DFT results

According to r2SCAN+rVV10, a free-standing Hf0.5Zr0.5O2 slab (parent phase: polar orthorhombic Pca21, orientation: (010), cation layers: 7) (c-axis polarization, alternating hafnium and zirconium planes, uncovered surfaces) (remark: not checked against measurements) has a magnitude of the out-of-plane cation–anion polar displacement at the film center of 0.004 angstrom.